DFT results

Formula	Space group	Method	Result
platinum scandium oxide Pt2Sc2O7	Fd-3m	r²SCAN	shear modulus 116 GPa; Young's modulus 297 GPa
intermetallic Ta2NiOs3Rh2	P4mm	r²SCAN	density 17.36 g/cm³; cohesive energy 7.33 eV/atom; states at Fermi level 0.791 per eV per atom